Computed values

## 2×1 reconstruction of the clean Si(001) surface, reaction Si2H6(g) → Si2H5* + H* (dissociative adsorption) at neighbouring atoms of two dimers in one row (bare Ge and bare Ge), 2.36 nm² cell
r2SCAN+rVV10 results
Si-Ge distance at the transition state (a bond that the reaction forms): 2.81 Å
H-Ge distance at the transition state (a bond that the reaction forms): 1.90 Å
Si-H distance at the transition state (a bond that the reaction breaks): 1.68 Å
lower bound on the transition state's imaginary frequency: 202 cm-1